- hydroxylated monoclinic HfO2(-111) surface (2.3 terminal OH/nm², 2.3 bridging OH/nm²), surface Hf atom (bonded to 6 O, and to N of the adsorbate; 1.5 Å below the adsorbate-free surface's top heavy atom) beside the adsorbed product of the step O-H* + SiH2(NEt2)2 → O-SiH2(NEt2)* + HNEt2, at a coverage of 0.76/nm²: r2SCAN ΔSCF on r2SCAN+rVV10 geometries (remark: its lab check passed, but had no case like this; its calibration, in a metal, may not carry over; the product may have lower forms; less sure for a transition metal in a compound) core-level Hf 4f7/2 binding energy (from the vacuum level of the adsorbate-free surface, calibrated to one measured line) 21.52 eV